{"formula": "Li7AgAuN3", "sg": "R3m", "xc": "PBE", "remark": "doubtful: the cell and its end members may not have kept one structure", "formation energy referenced to the R3̄m phases of Li₇Ag₂N₃ and Li₇Au₂N₃ [meV atom⁻¹]": -2.118}